{"formula": "Cu₂IrZn", "sg": "P4/mmm", "xc": "HSE06", "remark": "without LO-TO splitting", "highest Γ-point phonon frequency [cm^-1]": 234}
{"formula": "VHf₂S₃Se₃", "sg": "P3m1", "case": "lattice parameters set to VPt₂S₃Se₃ values", "xc": "TASK", "average DOS within approximately ±0.2 eV of the Fermi level [states/eV per atom]": 0.228, "spin polarization P close to the Fermi level [%]": 77.00, "maximum local spin moment [μ_B]": 1.764}